Computed values

Calculations on a (112̄0)-oriented SnNiMn surface [#194] (8.6 Å thick) with MACE-MPA-0 (machine-learned potential) yield an E_surf of 1.12 J/m². With PET-OMat-S (machine-learned potential), we obtain for a (101̄0)-oriented InPdLa surface [#189] (13.1 Å thick) an E_surf of 0.91 J/m². With r²SCAN, we obtain for the (010) surface of CsRbPb2Bi2 [Imm2] (7.0 Å film) an E_surf of 0.18 J/m². Calculations on a (110)-oriented cubic Li₂S surface (12.0 Å thick) with WC (remark: doubtful: it includes the strain energy of another functional's geometry) yield an E_surf of 0.57 J/m².